DFT results

compound; system; method; remark; result
non-crystalline HfO2 with 6.7 surface OH groups per square nanometer; "reaction Hf(NMe2)4 → HfC8H24N4(H)* (in which the surface's O-H bond parts, with what it took from the surface in brackets; Hf(NMe2)4 = tetrakis(dimethylamido)hafnium) at a full inhibitor layer of p-toluidine (bound by toluidine + OH* → C7H8N* + H2O; 4.2 per nm²), 1.19 nm² cell, gas at 10 Pa"; transition-state theory on r2SCAN+rVV10; "not checked against measurements; a higher saddle may lie on the way; a product has no bond to the surface, and might desorb; one patch of a glass that a learned potential made; other bonds change too; with estimated vibrations"; log10 of the backward rate constant (s⁻¹) at 250 °C -1.3
pristine Cu(100); "reaction MoCl5 → MoCl4* + Cl* at a full inhibitor layer of aniline (bound by aniline → C6H6N* + ½ H2; 3.9 per nm²), 1.01 nm² cell, gas at 10 Pa"; transition-state theory on rev-vdW-DF2//r2SCAN+rVV10; "not checked against measurements; from a constrained structure, not a true saddle; the inhibitors move aside, over an unknown barrier; the top may be a constrained point on the way into the layer; with estimated vibrations"; log10 of the backward rate constant (s⁻¹) at 400 °C 0.2
bare TiN(100) slab; "reaction MoO2(acac)2 → C10H13MoO6* + H* (by C-H scission, on the surface's metal atoms; MoO2(acac)2 = bis(acetylacetonato)dioxomolybdenum), 1.78 nm² cell, gas at 10 Pa"; transition-state theory on r2SCAN+rVV10; "this method missed its lab check on sticking probabilities; crowded by its periodic images; with estimated vibrations"; "log10 of the backward rate constant (s⁻¹) at 250 °C 3.5; log10 of the reaction probability at 250 °C 0.0"
pristine Ru(0001); "reaction C7H18NSi* → CH2* + C6H16NSi* at a full inhibitor layer of (diethylamino)trimethylsilane (bound by SiMe3(NEt2) → SiC7H18N* + ½ H2; 1.9 per nm²), 1.57 nm² cell"; transition-state theory on optB88-vdW//r2SCAN+rVV10; "r2SCAN+rVV10 missed its lab check on layers' densities and losses; the products may lie far above their lowest places; with estimated vibrations"; log10 of the backward rate constant (s⁻¹) at 250 °C 9.9
non-crystalline InGaZnO4 with 6.9 surface OH groups per square nanometer; "reaction O-H* + Ru(tmm)(CO)3 → O-Ru(CO)3(tmm·H)* (Ru(tmm)(CO)3 = tricarbonyl(trimethylenemethane)ruthenium) at a full inhibitor layer of aniline (bound by aniline + OH* → C6H6N* + H2O; 4.3 per nm²), less one molecule per cell,, 1.16 nm² cell, gas at 10 Pa"; transition-state theory on optB88-vdW//r2SCAN+rVV10; "not checked against measurements; one patch of a glass that a learned potential made; other bonds change too; the slab has a lower form; with estimated vibrations"; log10 of the backward rate constant (s⁻¹) at 250 °C 3.8
Si(100)-(2×1), with one H on each dimer atom, carrying the product of Si-H* + Ru(dmpd)2 → Si-Ru(dmpd)* + Hdmpd (with further changes of bonds); reaction RuH(dmpd)* + H2 → RuH2* + Hdmpd, 1.18 nm² cell, gas at 10 Pa; transition-state theory on rev-vdW-DF2//r2SCAN+rVV10; "not checked against measurements; a higher saddle may lie on the way; other bonds change too; the precursor's own reaction is doubtful"; log10 of the backward rate constant (s⁻¹) at 250 °C 7.1
hydroxylated wurtzite ZnO(0001), with 5.6 bridging OH per nm²; reaction O-H* + HfCp(NMe2)3 → O-Hf(C5H5)(NMe2)2* + HNMe2 (HfCp(NMe2)3 = (cyclopentadienyl)tris(dimethylamido)hafnium), 1.08 nm² cell, gas at 10 Pa; transition-state theory on optB88-vdW//r2SCAN+rVV10; "r2SCAN+rVV10 missed its lab check on sticking probabilities; a lower path may exist; a lower, reacted state exists; other bonds change too; the polar slab has an unscreened field"; "log10 of the backward rate constant (s⁻¹) at 250 °C 8.3; log10 of the reaction probability at 250 °C 0.0"
bare Mo(110); "reaction MoF6 → MoF4* + F* + F* at a full inhibitor layer of pyridine (bound by pyridine → C5H4N* + ½ H2; 4.6 per nm²), 1.54 nm² cell, gas at 10 Pa"; transition-state theory on r2SCAN+rVV10; "not checked against measurements; each molecule is taken to wait as the bound ion; from a constrained structure, not a true saddle; the inhibitors move aside, over an unknown barrier; the top may be a constrained point on the way into the layer; with estimated vibrations"; log10 of the backward rate constant (s⁻¹) at 400 °C 4.4
non-crystalline Al2O3 with 7.2 surface OH groups per square nanometer; "reaction [C6H5FN]* + MoCl5 → Cl* + [C6H5FN]MoCl4 at a full inhibitor layer of FC6H4NH2 (bound by FC6H4NH2 + OH* → C6H5NF* + H2O; 3.6 per nm²), 1.11 nm² cell, gas at 10 Pa"; transition-state theory on optB88-vdW//r2SCAN+rVV10; "not checked against measurements; from a constrained structure, not a true saddle; in the adsorbed product the ligand only bridges to the surface; one patch of a glass that a learned potential made; the constraint may raise the top; the slab has a lower form; with estimated vibrations"; log10 of the backward rate constant (s⁻¹) at 400 °C 11.5
clean C54-TiSi2(001) surface; "reaction C2H5O* + H2O → EtOH + OH* at a full inhibitor layer of ethanol (bound by EtOH → C2H5O* + H*; 5.1 per nm²), 1.57 nm² cell, gas at 10 Pa"; transition-state theory on rev-vdW-DF2//r2SCAN+rVV10; "r2SCAN+rVV10 missed its lab check on layers' densities and losses; a barrierless path may exist; other bonds change too; the reference surface relaxed to a lower form; the saddle may be that of another motion; the slab has a lower form; the surface rearranged as it relaxed"; log10 of the backward rate constant (s⁻¹) at 250 °C 11.5
pristine W(110); "reaction C2H5S2* → C2H5S* + S* at a full inhibitor layer of 1,2-ethanedithiol (bound by ethanedithiol → C2H5S2* + ½ H2; 3.4 per nm²), 1.48 nm² cell"; transition-state theory on optB88-vdW//r2SCAN+rVV10; "r2SCAN+rVV10 missed its lab check on layers' densities and losses; the products may lie far above their lowest places; with estimated vibrations"; log10 of the backward rate constant (s⁻¹) at 250 °C 3.8
amorphous Si3N4 with 4.3 F and 4.3 NH per nm²; reaction N-H* + Ru(EtCp)2 → N-Ru(EtCp)* + EtCpH (Ru(EtCp)2 = bis(ethylcyclopentadienyl)ruthenium), 1.16 nm² cell, gas at 10 Pa; transition-state theory on r2SCAN+rVV10; "this method missed its lab check on sticking probabilities; its edge-sharing tetrahedra may be unusually reactive; one patch of a glass that a learned potential made; the slab has a lower form"; log10 of the backward rate constant (s⁻¹) at 250 °C 5.1
hydroxylated m-ZrO2(-111) with 4.5 bridging OH/nm²; "reaction [C4H10O3P]H* + Hf(NMe2)4 → [C4H10O3P]Hf(NMe2)3* + HNMe2 (Hf(NMe2)4 = tetrakis(dimethylamido)hafnium) at a full inhibitor layer of butylphosphonic acid (bound by BuPO3H2 + OH* → PC4H10O3* + H2O; 4.5 per nm²), less one molecule per cell,, 1.33 nm² cell, gas at 10 Pa"; transition-state theory on optB88-vdW//r2SCAN+rVV10; "not checked against measurements; a chelated product may be lower; the reference layer relaxed to a lower form; the top may be a constrained point on the way into the layer; with estimated vibrations"; log10 of the backward rate constant (s⁻¹) at 250 °C 1.8
pristine Co(0001); reaction Ru(PhEt)(Et-chd) → Ru(Et-chd)* + PhEt* (Ru(PhEt)(Et-chd) = (1-ethyl-1,4-cyclohexadiene)(ethylbenzene)ruthenium), 1.47 nm² cell, gas at 10 Pa; transition-state theory on optB88-vdW//r2SCAN+rVV10; "r2SCAN+rVV10 missed its lab check on sticking probabilities; from a constrained structure, not a true saddle; with estimated vibrations"; "log10 of the backward rate constant (s⁻¹) at 250 °C 5.5; log10 of the reaction probability at 250 °C 0.0"
GaN(0001) with 0.75 ML OH + 0.25 ML H2O on the surface Ga atoms; reaction O-H* + MoO2Cl2 → O-MoO2Cl* + HCl, 1.05 nm² cell, gas at 10 Pa; transition-state theory on ωB97M-V//r2SCAN+rVV10; "r2SCAN+rVV10 missed its lab check on sticking probabilities; a lower path may exist; other bonds change too; the polar slab has an unscreened field; the slab has a lower form"; "log10 of the backward rate constant (s⁻¹) at 250 °C 9.9; log10 of the reaction probability at 250 °C -4.2"
wurtzite CoO(0001) with 5.7 bridging OH per nm² (a model of native cobalt oxide); "reaction MoCl5 → MoCl4* + Cl* at a full inhibitor layer of 3-hexyne (bound by hexyne + H* → C6H11*; 2.8 per nm²), 1.40 nm² cell, gas at 10 Pa"; transition-state theory on r2SCAN+rVV10; "not checked against measurements; from a constrained structure, not a true saddle; its electronic state is in doubt; with estimated vibrations"; log10 of the backward rate constant (s⁻¹) at 400 °C 3.2
bare TaN(100) (cubic, distorted); reaction MoCl5 → MoCl4* + Cl*, 1.54 nm² cell, gas at 10 Pa; transition-state theory on r2SCAN+rVV10; "this method missed its lab check on sticking probabilities; from a constrained structure, not a true saddle; the ideal slab's distortion is peculiar to this cell; with estimated vibrations"; log10 of the backward rate constant (s⁻¹) at 250 °C 1.7
hydroxylated hexagonal La2O3(0001), with 10.0 OH per nm²; "reaction [C6H6N]* + HfCl4 → Cl* + [C6H6N]HfCl3 at a full inhibitor layer of aniline (bound by aniline + OH* → C6H6N* + H2O; 3.3 per nm²), 1.20 nm² cell, gas at 10 Pa"; transition-state theory on r2SCAN+rVV10; "not checked against measurements; from a constrained structure, not a true saddle; in the adsorbed product the ligand only bridges to the surface; other bonds change too; the constraint may raise the top; the products lie above the transition state; the slab has a lower form; the surface has many forms, and lower ones may exist; with estimated vibrations"; log10 of the backward rate constant (s⁻¹) at 250 °C 5.5
W-terminated WC(0001), bare; "reaction Hf(NMe2)4 → C8H23HfN4* + H* (by C-H scission; Hf(NMe2)4 = tetrakis(dimethylamido)hafnium) at a full inhibitor layer of (dimethylamino)trimethylsilane (bound by SiMe3(NMe2) → SiC4H12N* + CH3*; 1.1 per nm²), 0.88 nm² cell, gas at 10 Pa"; transition-state theory on r2SCAN+rVV10; "not checked against measurements; from a constrained structure, not a true saddle; other bonds change too; with estimated vibrations"; log10 of the backward rate constant (s⁻¹) at 250 °C 4.9